First-principles data

Li4HF3 in Pm-3m, +1.5% uniaxial strain along [111]; LDA (remark: doubtful); me* 1.30 m_0